Computed values

hexagonal CaPt$_2$Si [P6$_2$22] was studied in DFT-r2SCAN, where its plasma frequency ω$_p$ equals 2.54 eV, its RMS Fermi velocity equals 3.55 ×10⁵ m/s, its figure of merit ρ$_{0λ}$ equals 30.0 ×10⁻¹⁶ Ω m², its minimum plasma frequency equals 2.50 eV, its ω$_p$,max equals 2.62 eV and its ρλ product along the best axis equals 24.8 ×10⁻¹⁶ Ω m².